First-principles data

With r2SCAN+rVV10, we obtain for WSe₂ (space group No. 194) (polytype 2H, tensile axis [101̄0], other σij = 0) an E_strain at tensile strain ε = 30% of 610.0 meV/atom and an E_strain at tensile strain ε = 32.5% of 678.6 meV/atom. Calculations on P (space group Cmce) (black-phosphorus-type structure, axes a < c < b, in tension along [001], other stresses relaxed) with r2SCAN+rVV10 yield an E_strain at tensile strain ε = 1% of 0.3 meV/atom, an E_strain at tensile strain ε = 2.5% of 1.9 meV/atom, an E_strain at tensile strain ε = 5% of 7.6 meV/atom, an E_strain at tensile strain ε = 7.5% of 16.9 meV/atom, an E_strain at tensile strain ε = 10% of 29.2 meV/atom and an E_strain at tensile strain ε = 12.5% of 44.4 meV/atom. With r2SCAN, we obtain for VN (space group Fm-3m) (in tension along [111], other stresses relaxed) (remark: in r2SCAN the structure is unstable, or nearly so, even before it's strained) an E_strain at tensile strain ε = 1% of 1.0 meV/atom, an E_strain at tensile strain ε = 2.5% of 6.3 meV/atom, an E_strain at tensile strain ε = 5% of 23.8 meV/atom, an E_strain at tensile strain ε = 7.5% of 50.8 meV/atom, an E_strain at tensile strain ε = 10% of 85.4 meV/atom and an E_strain at tensile strain ε = 12.5% of 126.8 meV/atom. Calculations on Ru₂Al₃ (space group No. 139) (Os₂Al₃ structure, sheared on the (001) plane in the [010] direction, all other stresses zero) with r2SCAN yield an energy increase ΔE relative to the unsheared crystal at 1.4% shear strain of 1.0 meV/atom, an energy increase ΔE relative to the unsheared crystal at 3.5% shear strain of 6.4 meV/atom, an energy increase ΔE relative to the unsheared crystal at 7% shear strain of 25.6 meV/atom, an energy increase ΔE relative to the unsheared crystal at 10.5% shear strain of 56.8 meV/atom, an energy increase ΔE relative to the unsheared crystal at 14% shear strain of 98.4 meV/atom and an energy increase ΔE relative to the unsheared crystal at 17.5% shear strain of 147.5 meV/atom. Calculations on PtAl₂ (space group No. 225) (C1 (fluorite) structure, fully relaxed tensile deformation in the [210] direction) with r2SCAN (remark: past the first instability in r2SCAN) yield an E_strain at tensile strain ε = 10% of 58.7 meV/atom, an E_strain at tensile strain ε = 12.5% of 89.1 meV/atom, an E_strain at tensile strain ε = 15% of 124.9 meV/atom, an E_strain at tensile strain ε = 17.5% of 166.4 meV/atom, an E_strain at tensile strain ε = 20% of 213.3 meV/atom and an E_strain at tensile strain ε = 22.5% of 265.0 meV/atom. Calculations on ZnO (space group No. 186) (hexagonal wurtzite, tensile loading parallel to [21̄1̄3], cell otherwise free to deform) with r2SCAN yield an E_strain at tensile strain ε = 1% of 0.5 meV/atom, an E_strain at tensile strain ε = 2.5% of 2.8 meV/atom, an E_strain at tensile strain ε = 5% of 10.8 meV/atom, an E_strain at tensile strain ε = 7.5% of 24.2 meV/atom, an E_strain at tensile strain ε = 10% of 42.5 meV/atom and an E_strain at tensile strain ε = 12.5% of 65.6 meV/atom. Calculations on SrF2 (space group Fm-3m) (fluorite-type structure, in tension along [111], other stresses relaxed) with r2SCAN yield an E_strain at tensile strain ε = 15% of 67.5 meV/atom, an E_strain at tensile strain ε = 17.5% of 84.2 meV/atom and an E_strain at tensile strain ε = 20% of 100.5 meV/atom. Calculations on an ordered alloy with Ir on 1 of 16 W sites in W (space group Im-3m) (neutral W15Ir cell of symmetry Pm-3m, in tension along [100], other stresses relaxed) with r2SCAN yield an E_strain at tensile strain ε = 15% of 256.3 meV/atom. Calculations on Al₃Sc (space group No. 221) (L1_2 structure, uniaxial strain normal to (110), lateral lattice fixed) with r2SCAN yield an E_strain at tensile strain ε = 1.2% of 1.5 meV/atom, an E_strain at tensile strain ε = 3% of 9.1 meV/atom, an E_strain at tensile strain ε = 6% of 32.6 meV/atom, an E_strain at tensile strain ε = 9% of 65.1 meV/atom, an E_strain at tensile strain ε = 12% of 101.9 meV/atom and an E_strain at tensile strain ε = 15% of 142.2 meV/atom. With r2SCAN, we obtain for WC (space group No. 187) (WC structure, under uniaxial tensile stress along [21̄1̄3]) (remark: past the first instability in r2SCAN) an E_strain at tensile strain ε = 15% of 359.1 meV/atom, an E_strain at tensile strain ε = 17.5% of 451.2 meV/atom and an E_strain at tensile strain ε = 20% of 541.7 meV/atom. With r2SCAN, we obtain for Ti₂AlC (space group No. 194) (MAX phase, [1̄21̄0] shear in the (101̄0) plane with the other five stress components relaxed) an energy increase ΔE relative to the unsheared crystal at 21% shear strain of 219.2 meV/atom, an energy increase ΔE relative to the unsheared crystal at 22.8% shear strain of 250.0 meV/atom and an energy increase ΔE relative to the unsheared crystal at 24.5% shear strain of 280.1 meV/atom. Calculations on NiSi₂ (space group No. 225) (C1 (fluorite) structure, fully relaxed tensile deformation in the [110] direction) with r2SCAN yield an E_strain at tensile strain ε = 15% of 112.3 meV/atom. With r2SCAN, we obtain for Mo₂C (space group No. 60) (ζ-Fe₂N type, a < c < b, (100)[001] shear, other stresses relaxed) an energy increase ΔE relative to the unsheared crystal at 1.4% shear strain of 1.3 meV/atom, an energy increase ΔE relative to the unsheared crystal at 3.5% shear strain of 8.4 meV/atom, an energy increase ΔE relative to the unsheared crystal at 7% shear strain of 32.9 meV/atom, an energy increase ΔE relative to the unsheared crystal at 10.5% shear strain of 71.7 meV/atom, an energy increase ΔE relative to the unsheared crystal at 14% shear strain of 122.0 meV/atom and an energy increase ΔE relative to the unsheared crystal at 15.8% shear strain of 150.1 meV/atom. With r2SCAN, we obtain for Be (space group P63/mmc) (in shear on (0001) along [2-1-10], other stresses relaxed) an energy increase ΔE relative to the unsheared crystal at 1.4% shear strain of 0.8 meV/atom, an energy increase ΔE relative to the unsheared crystal at 3.5% shear strain of 5.3 meV/atom, an energy increase ΔE relative to the unsheared crystal at 7% shear strain of 20.6 meV/atom, an energy increase ΔE relative to the unsheared crystal at 10.5% shear strain of 44.9 meV/atom, an energy increase ΔE relative to the unsheared crystal at 14% shear strain of 76.0 meV/atom and an energy increase ΔE relative to the unsheared crystal at 15.8% shear strain of 93.2 meV/atom. Calculations on ZnTe (space group No. 216) (under (111)[11̄0] shear, all other stress components relaxed) with r2SCAN yield an energy increase ΔE relative to the unsheared crystal at 42% shear strain of 226.0 meV/atom and an energy increase ΔE relative to the unsheared crystal at 45.5% shear strain of 252.4 meV/atom. Calculations on TaC (space group No. 225) (under (111)[112̄] shear, all other stress components relaxed) with r2SCAN (remark: past the first instability in r2SCAN) yield an energy increase ΔE relative to the unsheared crystal at 14% shear strain of 166.8 meV/atom, an energy increase ΔE relative to the unsheared crystal at 17.5% shear strain of 252.3 meV/atom, an energy increase ΔE relative to the unsheared crystal at 21% shear strain of 349.7 meV/atom, an energy increase ΔE relative to the unsheared crystal at 24.5% shear strain of 454.1 meV/atom, an energy increase ΔE relative to the unsheared crystal at 28% shear strain of 563.7 meV/atom and an energy increase ΔE relative to the unsheared crystal at 31.5% shear strain of 680.1 meV/atom. With r2SCAN, we obtain for AlN (space group No. 216) (under (111)[1̄1̄2] shear, all other stress components relaxed) an energy increase ΔE relative to the unsheared crystal at 1.4% shear strain of 0.6 meV/atom, an energy increase ΔE relative to the unsheared crystal at 3.5% shear strain of 3.9 meV/atom, an energy increase ΔE relative to the unsheared crystal at 7% shear strain of 16.5 meV/atom, an energy increase ΔE relative to the unsheared crystal at 10.5% shear strain of 39.0 meV/atom, an energy increase ΔE relative to the unsheared crystal at 14% shear strain of 72.2 meV/atom and an energy increase ΔE relative to the unsheared crystal at 17.5% shear strain of 116.9 meV/atom. Calculations on an ordered alloy with Al on 1 of 8 Ga sites in GaN (space group No. 186) (wurtzite-type, uncharged Ga₇AlN₈ cell in space group P3m1, [0001] tensile loading with all other stresses relaxed to zero) with r2SCAN yield an E_strain at tensile strain ε = 1% of 1.2 meV/atom, an E_strain at tensile strain ε = 2.5% of 7.9 meV/atom, an E_strain at tensile strain ε = 5% of 31.1 meV/atom, an E_strain at tensile strain ε = 7.5% of 68.4 meV/atom, an E_strain at tensile strain ε = 10% of 117.3 meV/atom and an E_strain at tensile strain ε = 12.5% of 174.4 meV/atom. With r2SCAN, we obtain for SiO₂ (space group No. 92) (low-cristobalite structure, sheared along [100] on the (011) plane, other five stress components relaxed) (remark: past the first instability in r2SCAN) an energy increase ΔE relative to the unsheared crystal at 49% shear strain of 377.7 meV/atom, an energy increase ΔE relative to the unsheared crystal at 50.7% shear strain of 408.1 meV/atom, an energy increase ΔE relative to the unsheared crystal at 52.5% shear strain of 442.6 meV/atom and an energy increase ΔE relative to the unsheared crystal at 56% shear strain of 563.9 meV/atom. With r2SCAN, we obtain for Ru (space group No. 194) (under (101̄1)[1̄21̄0] shear, all other stress components relaxed) an energy increase ΔE relative to the unsheared crystal at 1.4% shear strain of 1.7 meV/atom, an energy increase ΔE relative to the unsheared crystal at 3.5% shear strain of 10.3 meV/atom, an energy increase ΔE relative to the unsheared crystal at 7% shear strain of 40.9 meV/atom and an energy increase ΔE relative to the unsheared crystal at 10.5% shear strain of 89.4 meV/atom. With r2SCAN, we obtain for CuAl₂ (space group No. 140) (C16 crystal, shear plane (110), shear direction [001], cell otherwise free to relax) (remark: the structure may change to another form before the highest stress; past the first instability in r2SCAN) an energy increase ΔE relative to the unsheared crystal at 38.5% shear strain of 182.8 meV/atom.